Simulation summary

formula  system  functional  remark  ΔE_form (+1% strain, uniaxial stress ∥ [100], q = +2, E_F at VBM, most stable orientation) [meV]
rhombohedral perovskite LaAlO3  complex formed by a N-on-O substitution and a La monovacancy, charge-state-specific ground-state geometry  hybrid DFT (HSE06)  rough, as the host's stress is far from linear; it may have changed its form; not checked against measurements  -32